DFT results

## bcc Ta (110)/orthorhombic GeS (100) junction, coincidence cell 2
r2SCAN+rVV10 results
minimum distance across the interface d$_{min}$: 2.39 Å
interface dipole potential step ΔV: 0.643 eV